Simulation summary

According to r2SCAN+U+rVV10, C₅H₆MnN₂O₆ (#14) has a mean Bader basin volume (Mn) of 10.5 Å³, a mean Bader basin volume (C) of 7.1 Å³, a mean Bader basin volume (O) of 16.8 Å³, a mean Bader basin volume (N) of 12.4 Å³ and a mean Bader basin volume (H) of 2.7 Å³.
At the r²SCAN level, the chromium titanium selenide Cr₂TiSe₄ (#8) shows a plasma frequency of 0.81 eV, a rms Fermi velocity of 1.71 ×10⁵ m/s, a resistivity times mean free path of 151 ×10⁻¹⁶ Ω m², a lowest plasma frequency of 0.71 eV, a highest plasma frequency of 0.95 eV and a resistivity times mean free path along best axis of 138 ×10⁻¹⁶ Ω m².
At the r²SCAN level, AgInTeSe (Cc) shows a r2SCAN gap without the coupling of 0.48 eV.
At the r²SCAN level, VRuRhPt intermetallic (#47) shows a plasma frequency of 5.52 eV, a rms Fermi velocity of 5.89 ×10⁵ m/s, a resistivity times mean free path of 10.0 ×10⁻¹⁶ Ω m², a lowest plasma frequency of 5.09 eV, a highest plasma frequency of 6.12 eV and a resistivity times mean free path along best axis of 8.22 ×10⁻¹⁶ Ω m².